Simulation summary

Cu2GeS3 [Imm2], (100) surface, 9.4 Å film; PBEsol; γ_surf 0.42 J m-2
Y5RuIr4 [P4/mmm], (110) surface, 4.8 Å film; r2SCAN+SOC (remark: doubtful: it includes the strain energy of another functional's geometry); γ_surf 1.39 J m-2
SrLaTeSe [R3m], (11-20) surface, 8.8 Å film; r2SCAN; γ_surf 0.77 J m-2
NbW4Mo5 [P4/mmm], (110) surface, 8.9 Å film; PET-MAD-S 1.6 (machine-learned potential); γ_surf 3.12 J m-2
tetragonal As2 Pd7 Zr1 [I4/mmm, #139], (100) facet, 6.1 Å thin film; PET-OMat-S (machine-learned potential); γ_surf 1.21 J m-2
Sr2MgAu [P4/mmm], (110) surface, 8.1 Å film; r2SCAN; γ_surf 0.53 J m-2
RuNi2Cu2 [R-3m], (10-11) surface, 6.6 Å film; MACE-MPA-0 (machine-learned potential); γ_surf 2.00 J m-2
hexagonal Ag1 Ca2 [P-62m, #189], (10-10) facet, 21.2 Å thin film; HSE06 (remark: doubtful: it includes the strain energy of another functional's geometry); γ_surf 0.55 J m-2
orthorhombic Co2 La2 Mg1 [Immm, #71], (010) facet, 5.7 Å thin film; rMS-RPBEl (remark: doubtful: it includes the strain energy of another functional's geometry); γ_surf 0.79 J m-2
tetragonal Ag5 In1 Sr1 [I-4m2, #119], (100) facet, 3.6 Å thin film; SevenNet-0 (machine-learned potential); γ_surf 0.72 J m-2
cubic CdZrF6 (cadmium hexafluorozirconate) [Fm-3m, #225], (001) facet, 12.7 Å thin film; MACE-MPA-0+D3(BJ) (machine-learned potential); γ_surf 0.42 J m-2
LaAuO [P4/nmm], (101) surface, 3.5 Å film; AM05 (remark: doubtful: it includes the strain energy of another functional's geometry); γ_surf 0.78 J m-2
C40 TiSi2 [P6222], (11-20) surface, 3.9 Å film; HSE06 (remark: doubtful: it includes the strain energy of another functional's geometry); γ_surf 1.93 J m-2
cubic Co8 N1 [Fm-3m, #225], (111) facet, 8.2 Å thin film; PBEsol; γ_surf 2.60 J m-2
tetragonal Ag1 K1 Se1 [P4/nmm, #129], (100) facet, 17.8 Å thin film; HSEsol (remark: doubtful: it includes the strain energy of another functional's geometry); γ_surf 0.38 J m-2
tetragonal Cu2 Nb1 [I4/mmm, #139], (100) facet, 8.1 Å thin film; r2SCAN+SOC; γ_surf 2.23 J m-2